First-principles data

ZrTa<sub>2</sub>N [P4/nmm, tetragonal]
functional: DFT-PBEsol
formation energy per atom: -0.94 eV atom⁻¹

AgPd<sub>2</sub>Se<sub>3</sub> [P-3m1, trigonal]
functional: r2SCAN+rVV10
formation energy per atom: -0.31 eV atom⁻¹